* V_N near the Si$_3$N$_4$/GaN interface on the polar faces of GaN, 0.8 Å into the GaN from interface 2 (N-face (000-1) GaN against Si$_3$N$_4$), site bonded to 3 Ga + 1 Si: HSE06 (remark: one site in one model) total spin magnetisation in charge state 0 1 μB, shortest distance between neighbouring atoms across the vacancy, Si-Ga, charge state 0 2.52 Å, largest atomic Hirshfeld spin population, on Ga, charge state 0 0.17 μB
* amorphous In-Ga-Zn oxide (In:Ga:Zn = 1:4:1), Ga atom (bonded to 5 O; 3.38 Å from the defect) at an O vacancy holding two H (charge +2; as one H on metal and a hydroxyl; the missing O was bonded to 1 In, 1 Ga and 2 Zn; nearest metals Zn at 1.9 Å, Zn at 2.0 Å, Ga at 2.2 Å, In at 2.4 Å and Ga at 3.5 Å): LAK on r2SCAN geometries (remark: such values missed their lab check; a learned potential made the glass; the structure isn't a minimum in HSE06) ⁷¹Ga quadrupolar coupling constant C_Q -15.5 MHz
* aqueous oxidation of the Ge-Ge bond of GeH3-GeH3 (a cluster model of germanium) by ClO⁻, one-step oxidation, [etchant] = 1 M, 3 extra explicit H2O: ωB97M-V/SMD//B3LYP-D4 (remark: this method missed its lab check) electronic energy ΔE of the prereaction complex referenced to the free reactants -21.0 kJ/mol, electronic energy of the transition state relative to the separated reactants (2 Ge-O bonds form, Ge-Ge breaks and O-Cl breaks) 66.9 kJ/mol, electronic energy of the post-reaction complex with respect to the separated reactants -374.4 kJ/mol
* diffusion of the pair of substitutional Ta and a vacancy on Al sites in bulk L12 Al3Sc: PBEsol (remark: not checked against measurements) migration activation energy 1.50 eV